The reaction O-H* + Si3H8 → O-SiH(SiH3)2* + H2 on methyl-terminated amorphous SiO2 with residual OH (2.8 Si-CH3 and 1.4 OH per nm²), a model of SiOCH (1.45 nm² supercell, gas pressure 10 Pa) was studied in transition-state theory on optB88-vdW//r²SCAN+rVV10 (remark: not checked against measurements; one patch of a glass that a learned potential made; the slab may have a lower form), where its log10[k_des(product) (s⁻¹)] at 250 °C equals 12.5.